Compound & Case & Method & Remark & ΔG°(25 °C) [kJ mol⁻¹] \\
\hline
aqueous conversion of [Al(C3H3O4)(H2O)4]²⁺ (octahedral, singlet, ligand bound by 2 carboxyl O, protonated at carboxyl O) to [Al(C3H3O4)(H2O)5]²⁺ (octahedral, singlet, ligand bound by 1 carboxyl O, protonated at carboxyl O) & balanced by liquid water; ligand, in any protonation state: malonate & ωB97M-V/SMD//B3LYP-D4 with no outer waters & not checked against measurements & -2.9 \\
aqueous conversion of [Bi(H2PO4)(H2O)7]²⁺ (square antiprismatic, singlet, ligand bound by 1 phosphoryl O, protonated at phosphoryl O ×2) to [Bi(H2PO4)(H2O)5]²⁺ (pentagonal pyramidal, singlet, ligand bound by 1 phosphoryl O, protonated at phosphoryl O ×2) & balanced by liquid water; ligand, in any protonation state: phosphate & ωB97M-V/SMD//B3LYP-D4 with no outer waters & not checked against measurements & 3.1 \\
aqueous conversion of [Ti(OH)4(H2O)2] (distorted octahedral, singlet) to [Ti(OH)4] (tetrahedral, singlet) & mass-balanced with liquid-phase water & ωB97M-V/SMD//B3LYP-D4 with no outer waters & not checked against measurements & -23.2 \\
the aqueous conversion of [Zr(O2)(OH)3(H2O)]⁻ (trigonal prismatic, singlet, ligand bound by 2 O) to [Zr(HO2)(OH)4]⁻ (trigonal prismatic, singlet, ligand bound by 1 O and 1 OH, protonated at coordinated O) & balanced by liquid water; ligand, in any protonation state: peroxide & ωB97M-V/SMD//B3LYP-D4 with 12 explicit outer waters and a learned potential's vibrations & not checked against measurements; unsure by about 10 kJ/mol & 34.0 \\
the aqueous conversion of [Mn(HO2)(H2O)5]⁺ (octahedral, sextet, ligand bound by 1 O, protonated at O) to [Mn(HO2)(H2O)4]⁺ (trigonal bipyramidal, sextet, ligand bound by 1 O, protonated at O) & balanced by liquid water; ligand, in any protonation state: peroxide & ωB97M-V/SMD//B3LYP-D4 with no outer waters & not checked against measurements & 7.6 \\
the aqueous conversion of [Fe(HCO3)(OH)(H2O)4]⁺ (octahedral, sextet, ligand bound by 1 O, protonated at O) to [Fe(HCO3)(OH)(H2O)3]⁺ (octahedral, sextet, ligand bound by 2 O, protonated at O) & balanced by liquid water; ligand, in any protonation state: carbonate & PBE0-D3(BJ)/SMD//B3LYP-D4 with no outer waters & not checked against measurements & 5.4 \\
aqueous conversion of [Ge(C4H4O6)(OH)2(H2O)] (trigonal bipyramidal, singlet, ligand bound by 1 alcohol O and 1 carboxyl O, protonated at alcohol O and carboxyl O) to [Ge(C4H4O6)(OH)2] (tetrahedral, singlet, ligand bound by 1 alcohol O and 1 carboxyl O, protonated at alcohol O and carboxyl O) & balanced by liquid water; ligand, in any protonation state: L-tartrate & PBE0-D3(BJ)/SMD//B3LYP-D4 with no outer waters & not checked against measurements & 12.1 \\
aqueous conversion of [Co(NH3)2(H2O)4]²⁺ (octahedral, quartet) to [Co(NH3)2(H2O)3]²⁺ (trigonal bipyramidal, quartet) & mass-balanced with liquid-phase water & ωB97M-V/SMD//B3LYP-D4 with no outer waters & not checked against measurements & 10.0 \\
aqueous conversion of [Zn(C4H4O6)(H2O)5] (octahedral, singlet, ligand bound by 1 carboxyl O, protonated at alcohol O ×2) to [Zn(C4H4O6)(H2O)3] (octahedral, singlet, ligand bound by 1 alcohol OH and 2 carboxyl O, protonated at alcohol O and coordinated alcohol O) & balanced by liquid water; ligand, in any protonation state: L-tartrate & PBE0-D3(BJ)/SMD//B3LYP-D4 with no outer waters & not checked against measurements & -4.8 \\
aqueous conversion of [Zr(C3H6NO2)(OH)3(H2O)] (distorted octahedral, singlet, ligand bound by 1 amine N and 1 carboxyl O) to [Zr(C3H7NO2)(OH)4(H2O)] (octahedral, singlet, ligand bound by 1 carboxyl O, protonated at amine N) & balanced by liquid water; ligand, in any protonation state: L-alaninate & ωB97M-V/SMD//B3LYP-D4 with no outer waters & not checked against measurements & 20.4 \\
aqueous conversion of [Ru(HO2)(OH)4(H2O)]⁻ (octahedral, triplet, ligand bound by 1 O, protonated at O) to [Ru(O2)(OH)3(H2O)]⁻ (trigonal bipyramidal, singlet, ligand bound by 1 O) & balanced by liquid water; ligand, in any protonation state: peroxide & LC-ωPBE-D3(BJ)/SMD//B3LYP-D4 with no outer waters & not checked against measurements & 26.7 \\
the aqueous conversion of [Mg(HO2)(OH)(H2O)3] (trigonal bipyramidal, singlet, ligand bound by 1 O, protonated at O) to [Mg(H2O2)(OH)2(H2O)2] (trigonal bipyramidal, singlet, ligand bound by 1 OH, protonated at O and coordinated O) & balanced by liquid water; ligand, in any protonation state: peroxide & ωB97M-V/SMD//B3LYP-D4 with no outer waters & not checked against measurements & 3.3 \\
aqueous conversion of [Hf(C2O4)2(H2O)4] (square antiprismatic, singlet, ligand bound by 4 carboxyl O) to [Hf(C2O4)2(H2O)3] (capped trigonal prismatic, singlet, ligand bound by 4 carboxyl O) & balanced by liquid water; ligand, in any protonation state: oxalate & PBE0-D3(BJ)/SMD//B3LYP-D4 with no outer waters & not checked against measurements & 0.2 \\
aqueous conversion of [VO(C6H5O2)(OH)(H2O)2]⁺ (distorted octahedral, singlet, ligand bound by 1 phenolic O and 1 phenolic OH, protonated at coordinated phenolic O) to [VO2(C6H6O2)(H2O)3]⁺ (octahedral, singlet, ligand bound by 1 phenolic OH, protonated at coordinated phenolic O and phenolic O) & balanced by liquid water; ligand, in any protonation state: catecholate & LC-ωPBE-D3(BJ)/SMD//B3LYP-D4 with no outer waters & not checked against measurements & 31.7 \\
aqueous conversion of [Ni(C3H5NO2S)(H2O)3] (octahedral, triplet, ligand bound by 1 amine N, 1 carboxyl O and 1 thiol S) to [Ni(C3H5NO2S)(H2O)4] (octahedral, triplet, ligand bound by 1 amine N and 1 thiol S) & balanced by liquid water; ligand, in any protonation state: L-cysteinate & LC-ωPBE-D3(BJ)/SMD//B3LYP-D4 with no outer waters & not checked against measurements & 18.3 \\
aqueous conversion of [Mn(NH3)2(H2O)4]²⁺ (octahedral, sextet) to [Mn(NH3)2(H2O)3]²⁺ (trigonal bipyramidal, sextet) & mass-balanced with liquid-phase water & LC-ωPBE-D3(BJ)/SMD//B3LYP-D4 with no outer waters & not checked against measurements & 9.4 \\
aqueous conversion of [InCl(H2O)5]²⁺ (octahedral, singlet) to [InCl(H2O)6]²⁺ (pentagonal bipyramidal, singlet) & mass-balanced with liquid-phase water & LC-ωPBE-D3(BJ)/SMD//B3LYP-D4 with no outer waters & not checked against measurements & 24.8 \\
aqueous conversion of [Fe(C2H3O2)(OH)(H2O)4]⁺ (octahedral, sextet, ligand bound by 1 carboxyl O) to [Fe(C2H3O2)(OH)(H2O)3]⁺ (octahedral, sextet, ligand bound by 2 carboxyl O) & balanced by liquid water; ligand, in any protonation state: acetate & ωB97M-V/SMD//B3LYP-D4 with no outer waters & not checked against measurements & -2.4 \\
aqueous conversion of [La(HPO4)(H2O)8]⁺ (capped square antiprismatic, singlet, ligand bound by 1 phosphoryl O, protonated at phosphoryl O) to [La(HPO4)(H2O)7]⁺ (tricapped trigonal prismatic, singlet, ligand bound by 2 phosphoryl O, protonated at phosphoryl O) & balanced by liquid water; ligand, in any protonation state: phosphate & LC-ωPBE-D3(BJ)/SMD//B3LYP-D4 with no outer waters & not checked against measurements & -6.6 \\
the aqueous conversion of [Cd(C2H3O2)(H2O)5]⁺ (octahedral, singlet, ligand bound by 1 carboxyl O) to [Cd(C2H3O2)(H2O)4]⁺ (octahedral, singlet, ligand bound by 2 carboxyl O) & balanced by liquid water; ligand, in any protonation state: acetate & ωB97M-V/SMD//B3LYP-D4 with 12 explicit outer waters and a learned potential's vibrations & not checked against measurements; unsure by about 10 kJ/mol & 8.0 \\
the aqueous conversion of [SiF4(OH)]⁻ (trigonal bipyramidal, singlet) to [SiF4(OH)(H2O)]⁻ (octahedral, singlet) & balanced by liquid water & PBE0-D3(BJ)/SMD//B3LYP-D4 with no outer waters & not checked against measurements & 34.2 \\
aqueous conversion of [La(C2H3O2)(H2O)8]²⁺ (tricapped trigonal prismatic, singlet, ligand bound by 1 carboxyl O) to [La(C2H3O2)(H2O)7]²⁺ (dodecahedral, singlet, ligand bound by 1 carboxyl O) & balanced by liquid water; ligand, in any protonation state: acetate & ωB97M-V/SMD//B3LYP-D4 with no outer waters & not checked against measurements & 5.2 \\
aqueous conversion of [Cd(NO3)(H2O)5]⁺ (distorted pentagonal bipyramidal, singlet, ligand bound by 2 O) to [Cd(NO3)(H2O)4]⁺ (octahedral, singlet, ligand bound by 2 O) & balanced by liquid water; ligand, in any protonation state: nitrate & LC-ωPBE-D3(BJ)/SMD//B3LYP-D4 with no outer waters & not checked against measurements & 3.4 \\
aqueous conversion of [CoCl3(H2O)3]⁻ (distorted octahedral, quartet) to [CoCl3(H2O)]⁻ (tetrahedral, quartet) & mass-balanced with liquid-phase water & ωB97M-V/SMD//B3LYP-D4 with no outer waters & not checked against measurements & -23.0 \\
aqueous conversion of [Ti(NH3)(H2O)5]³⁺ (octahedral, doublet) to [Ti(NH3)(H2O)6]³⁺ (pentagonal bipyramidal, doublet) & mass-balanced with liquid-phase water & PBE0-D3(BJ)/SMD//B3LYP-D4 with no outer waters & not checked against measurements & 29.2 \\
aqueous conversion of [Ti(NH3)(OH)4] (trigonal bipyramidal, singlet) to [TiO(NH3)(OH)2] (tetrahedral, singlet) & mass-balanced with liquid-phase water & ωB97M-V/SMD//B3LYP-D4 with no outer waters & not checked against measurements & 14.8 \\
aqueous conversion of [SnF3(OH)(H2O)2] (octahedral, singlet) to [SnF3(OH)(H2O)3] (pentagonal bipyramidal, singlet) & mass-balanced with liquid-phase water & ωB97M-V/SMD//B3LYP-D4 with no outer waters & not checked against measurements & 28.1 \\
aqueous conversion of [Zr(CH3O3S)(OH)3(H2O)2] (distorted octahedral, singlet, ligand bound by 1 sulfuryl O) to [Zr(CH3O3S)(OH)3(H2O)] (trigonal bipyramidal, singlet, ligand bound by 1 sulfuryl O) & balanced by liquid water; ligand, in any protonation state: methanesulfonate & r2SCAN-D4/SMD//B3LYP-D4 with no outer waters & not checked against measurements & 22.7 \\
the aqueous conversion of [Fe(CN)(H2O)5]²⁺ (octahedral, sextet, ligand bound by 1 C) to [Fe(HCN)(OH)(H2O)4]²⁺ (octahedral, sextet, ligand bound by 1 N, protonated at C) & balanced by liquid water; ligand, in any protonation state: cyanide & r2SCAN-D4/SMD//B3LYP-D4 with no outer waters & not checked against measurements & -24.2 \\
aqueous conversion of [In(C2F3O2)(H2O)5]²⁺ (octahedral, singlet, ligand bound by 1 carboxyl O) to [In(C2F3O2)(H2O)6]²⁺ (pentagonal bipyramidal, singlet, ligand bound by 1 carboxyl O) & balanced by liquid water; ligand, in any protonation state: trifluoroacetate & PBE0-D3(BJ)/SMD//B3LYP-D4 with no outer waters & not checked against measurements & 22.9 \\
aqueous conversion of [Pb(C2O4)(H2O)2] (distorted seesaw, singlet, ligand bound by 2 carboxyl O) to [Pb(C2O4)(H2O)3] (square pyramidal, singlet, ligand bound by 2 carboxyl O) & balanced by liquid water; ligand, in any protonation state: oxalate & LC-ωPBE-D3(BJ)/SMD//B3LYP-D4 with no outer waters & not checked against measurements & 7.3 \\
aqueous conversion of [Hf(NO3)(OH)3(H2O)3] (capped octahedral, singlet, ligand bound by 1 O) to [Hf(NO3)(OH)3(H2O)] (octahedral, singlet, ligand bound by 2 O) & balanced by liquid water; ligand, in any protonation state: nitrate & LC-ωPBE-D3(BJ)/SMD//B3LYP-D4 with no outer waters & not checked against measurements & -25.6 \\